First-principles data

Calculations on interstitial chlorine in amorphous indium gallium zinc oxide (In:Ga:Zn = 1:3:6) (site where it sits as a chloride ion in charge state -1, Cl bonded to two Zn atoms at 2.37 and 2.38 Å, EF at the CBM, relative to ½Cl2) with HISS (remark: a learned potential made the glass; not checked against measurements; one site in one model) yield a defect formation energy, q = -1 of -1.81 eV. With transition-state theory with Eckart tunneling on r2SCAN-D4//ωB97X-D3(BJ), we obtain for the gas-phase protolysis MoOCl4 + N2H4 → MoO(NH2NH)Cl3 + HCl (remark: the same calculation in ωB97M-V missed its lab check on rates; overstated, as the saddle lies below the reactants) a base-10 logarithm of the limiting high-pressure rate constant k∞ in cm³ molecule⁻¹ s⁻¹ at 100 °C of -10.4, a base-10 logarithm of the limiting high-pressure rate constant k∞ in cm³ molecule⁻¹ s⁻¹ at 200 °C of -11.3, a base-10 logarithm of the limiting high-pressure rate constant k∞ in cm³ molecule⁻¹ s⁻¹ at 300 °C of -11.9 and a base-10 logarithm of the limiting high-pressure rate constant k∞ in cm³ molecule⁻¹ s⁻¹ at 400 °C of -12.3. With HSE06 ΔSCF on r2SCAN+rVV10 geometries, we obtain for a C atom (bonded to 2 H, C and Zn) of intact adsorbed ZnEt2 on hydroxylated m-HfO2(-111) with terminal and bridging OH coverages of 2.3 and 2.3 nm⁻² (surface coverage 0.76 nm⁻²) (remark: not checked against measurements) a core-level C 1s binding-energy shift (relative to C bonded to 2 H, C and Zn in gaseous ZnEt2) of -1.09 eV. With ωB97X-D3(BJ), we obtain for gaseous PdF2⁺ (quartet, cation of: palladium difluoride) (remark: a ground state's spin is unsure) a zero-point vibrational energy (ZPVE) of 0.104 eV. Calculations on the reaction Zr* + 4 F* + HNMe2(g) → Zr vacancy + ZrF3(NMe2)(g) + HF(g) at a top Zr atom (originally bonded to 6 F) on β-ZrF4 (-111) surface (surface area of 1.80 nm² per cell) with HSE06-D3(BJ)//r2SCAN+rVV10 (remark: r2SCAN+rVV10 missed its lab check on which materials etch) yield an overall reaction energy per removed atom of 3.48 eV. Calculations on an In atom (with a share of the trapped electrons; neighbours O at 2.27, 2.28, 2.51 and 2.64 Å; nearest metal In at 2.96 Å; 1.62 Å from the defect) at an O vacancy (charge 0; the missing O was bonded to 2 In and 1 Zn; nearest metals In at 1.6 Å, In at 2.3 Å, Ga at 2.8 Å, Zn at 2.9 Å and Ga at 3.4 Å) in amorphous In-Ga-Zn oxide (In:Ga:Zn = 3:2:1) with HSE06 ΔSCF on r2SCAN geometries (remark: not checked against measurements; a learned potential made the glass) yield a XPS chemical shift ΔEb of the In 3d level relative to its mean in the defect-free film of 0.20 eV. With rev-vdW-DF2, we obtain for the reaction CH3CH2OH* + F* → CH3CH2O* + HF* on Mo(110) precovered with 10.7 F per nm² (in-plane cell area 1.12 nm²) (remark: the layer has a lower arrangement that the search missed) a stretched O-H bond length in the TS geometry (bond breaking) of 2.09 Å, a transition-state H–F distance for the bond being formed of 0.94 Å, a modulus of the imaginary harmonic frequency of the transition structure on a rigid slab of 305 cm^-1, a net adsorbate charge at the transition state from Bader analysis of -0.50 e and a ΔE_ZPE‡ for the forward reaction of -0.08 eV. With optB88-vdW//rev-vdW-DF2, we obtain for CO2(a) → CO(a) + O(a) on the Ru(0001) facet (remark: not checked against measurements) a ΔrE for separately adsorbed species of -1.46 eV. With ωB97M-V/SMD//B3LYP-D4, we obtain for the aqueous cleavage of the Si-N bond of Si(NH2)3-N(CH3)2 (a cluster model of SiCN) by water (3 further explicit waters, in pure water, associative path) (remark: this method missed its lab check) an Eel(reactant complex) − Eel(separated reactants) of -44.9 kJ mol⁻¹, an Eel(TS1, Si-O formation) − Eel(separated reactants) of -0.3 kJ mol⁻¹, an electronic energy change on forming the intermediate adduct from the isolated reactants of -83.4 kJ mol⁻¹, a second-step (Si–N bond scission) transition-state electronic energy relative to the reactants at infinite separation of -72.3 kJ mol⁻¹ and an electronic energy of the post-reactive complex measured from the reactants at infinite separation of -101.1 kJ mol⁻¹. Calculations on an N atom (in C4H13N2OZr; bonded to 2 C and Zr; accepting an H bond from O; one of 2 alike) of the adsorbed product of the step O-Zr(NMe2)3* + H2O → O-Zr(NMe2)2(OH)* + HNMe2 (earlier: Zr(NMe2)4 binds at O-H and loses NMe2 as HNMe2) on (101)-oriented α-cristobalite SiO2 with a single-silanol surface concentration of 4.9 × 10¹⁴ cm⁻² (surface coverage 0.61 nm⁻²) with r2SCAN ΔSCF on r2SCAN+rVV10 geometries (remark: not checked against measurements; the product may have lower forms) yield a core-level shift (CLS) of N 1s relative to N with 2 C and one Zr as bonded neighbours in the isolated Zr(NMe2)4 molecule of 0.57 eV, a ΔEB(N 1s), initial-state part (vs. N bound to 2 C and Zr in gas-phase Zr(NMe2)4) of 1.12 eV and a final-state (screening) part of the N 1s shift (relative to N bonded to 2 C and Zr in gaseous Zr(NMe2)4) of -0.55 eV. Calculations on the gas-phase dissociation HfCp(NMe2)3 → Hf(NMe2)3 + Cp with B2GP-PLYP-D3(BJ)//ωB97X-D3(BJ) (remark: not checked against measurements) yield a dissociation energy at 0 K of 4.52 eV. Calculations on a Ga atom (neighbours O at 1.78, 1.86 and 1.89 Å; nearest metal In at 2.89 Å; 1.71 Å from the defect) with the most spin in its sphere at an O vacancy (charge +1; the missing O was bonded to 1 In and 2 Ga; nearest metals Ga at 1.7 Å, In at 1.8 Å, Ga at 2.5 Å, Zn at 3.4 Å and In at 3.4 Å) in low-density amorphous structure of InGaZnO4 at 5.53 grams per cubic centimetre with LAK on r2SCAN geometries (remark: not checked against measurements; a learned potential made the glass; the isotropic part lacks core polarization; this form is never the stable one in HSE06) yield an isotropic ⁶⁹Ga hyperfine interaction A_iso of 1196 MHz, a smallest-magnitude principal value of the ⁶⁹Ga hyperfine tensor of 1131 MHz, a ⁶⁹Ga hyperfine tensor eigenvalue of second-largest magnitude of 1133 MHz and a gallium-69 principal hyperfine parameter A of largest magnitude of 1323 MHz. With ωB97M-V//ωB97X-D3(BJ), we obtain for the gas-phase dissociative electron attachment e⁻ + Ti(OiPr)3 → Ti(OiPr)2 + OiPr⁻ (remark: not checked against measurements) a thermochemical reaction threshold ΔE(0 K) of 2.93 eV. With rev-vdW-DF2, we obtain for H2 on Si-terminated CoSi2(111) (remark: this method missed its lab check) an energy of adsorption (negative = exothermic) of -0.05 eV. With PBE0-D3(BJ), we obtain for gaseous BiMe2(hmds) (hmds: bis(trimethylsilyl)amido) a d(Bi-C), centre to ligand of 2.252 Å, a d(Bi-N), centre to ligand of 2.175 Å, a central Bi atomic charge from intrinsic atomic orbitals of 0.90 e and a Bader charge of the central Bi atom of 1.18 e. With r2SCAN+SOC + Boltzmann transport with a constant mean free path, we obtain for trigonal Pd13Tl9 intermetallic (P-3m1, no. 164) (r2SCAN lattice parameters and atomic positions) (remark: the same calculation in r2SCAN missed its lab check; a component's sign depends on the scattering that is assumed) an ordinary Hall coefficient for B ∥ a and ωcτ ≪ 1 at 295 K (RH < 0 for electrons) of -4.56 ×10⁻¹⁰ m³/C, an ordinary Hall resistivity per unit field ρH/B at 295 K for weak B along c (negative for electron-like conduction) of 2.81 ×10⁻¹⁰ m³/C and a 295 K ordinary Hall coeff. (low field, avg. over directions, − for electrons, + for holes) of -2.10 ×10⁻¹⁰ m³/C. With r2SCAN-D4//ωB97X-D3(BJ), we obtain for an intermediate of the gas-phase ligand exchange Rh(C2H4)2Cp + Al(CH3)3 → Rh(C2H4)2(CH3) + Al(CH3)2Cp (S = 0, new bonds formed and old bonds not yet broken) (remark: not checked against measurements) a ΔH_298 with respect to the isolated reactants of 23.7 kJ mol⁻¹. With DD-PBE0 on r2SCAN geometries, we obtain for an extra Fe atom in amorphous SiO2 (charge +3, Fermi level at mid-gap, mean over cells' lowest sites) (remark: not checked against measurements; a learned potential made the glass) a solution energy relative to a free iron atom of 2.18 eV. With scalar-relativistic r2SCAN, we obtain for an isolated neutral Ni–Sr atom pair (lowest-energy state found, μ > 0 for Sr(δ+) polarity) a dipole moment function μ(R) at R = 1.2 Å of 4.40 D, a dipole moment function μ(R) at R = 1.3 Å of 4.46 D, a dipole moment function μ(R) at R = 1.4 Å of 4.43 D, a dipole moment function μ(R) at R = 1.5 Å of 4.39 D, a dipole moment function μ(R) at R = 1.6 Å of 4.37 D and a dipole moment function μ(R) at R = 1.8 Å of 4.45 D. Calculations on an isolated neutral S–In atom pair (lowest state identified, spin-unrestricted SCF) with scalar-relativistic r2SCAN yield a mean-square total spin ⟨S²⟩ at a distance of 0.7 Å of 0.75, a mean-square total spin ⟨S²⟩ at a distance of 0.8 Å of 0.75, a mean-square total spin ⟨S²⟩ at a distance of 0.9 Å of 0.75, a mean-square total spin ⟨S²⟩ at a distance of 1 Å of 0.76, a mean-square total spin ⟨S²⟩ at a distance of 1.1 Å of 0.76 and a mean-square total spin ⟨S²⟩ at a distance of 1.2 Å of 0.76. Calculations on gaseous RuBr2(CO)2 (name: dibromodicarbonylruthenium) with binary-encounter-Bethe (BEB) theory on Hartree-Fock orbitals with an ωB97M-V threshold (remark: not checked against measurements; Hartree-Fock's electronic state may differ from DFT's) yield a total ionisation cross section σ_ion for 70 eV electrons of 17.1 Å², a total ionisation cross section σ_ion for 100 eV electrons of 16.7 Å², a total ionisation cross section σ_ion for 200 eV electrons of 13.4 Å², a total ionisation cross section σ_ion for 500 eV electrons of 7.98 Å² and a total ionisation cross section σ_ion for 1000 eV electrons of 4.88 Å². With ωB97M-V without VV10//ωB97X-D3(BJ), we obtain for gaseous MoO(OH) (name: hydroxooxomolybdenum) (remark: not checked against measurements) an isotropic static electronic polarizability of 8.01 Å^3. Calculations on a surface Y atom (bonded to 5 O, and to O of the adsorbate; 1.0 Å below the adsorbate-free surface's top heavy atom) beside reacted MoO2Cl2 (split into ClMoO2 (on O and Y) and Cl (on Y)) on adsorbate-free Y2O3(111) in the bixbyite structure (surface coverage 0.52 nm⁻²) with PBEsol ΔSCF on r2SCAN+rVV10 geometries (remark: its lab check passed, but had no case like this; other products may be lower; less sure for a transition metal in a compound) yield an Y 3d5/2 CLS relative to the substrate component of 0.41 eV. Calculations on a substrate-free layer, 1.81 nm thick, parallel to the (110) plane of tetragonal MoSi2 (molybdenum disilicide) (I4/mmm, no. 139) (8 atomic layers thick, top surface covered by an ordered fluorine overlayer at 5.6 atoms nm⁻², T = 300 K, current ∥ [1-1-1]) with PBEsol on rescaled r2SCAN geometries (remark: not checked against measurements) yield a ballistic electrical conductance per unit transverse length of 6.19 G₀/nm, a ballistic conductance normalised to cross-sectional area of 0.266 ×10¹⁵ S/m², a ballistic G/A as a fraction of the bulk value of 1.71, a fraction of bulk conductivity at the same constant scattering time of 0.931 and a G_bal/G_bal,clean along the same crystal direction of 0.848.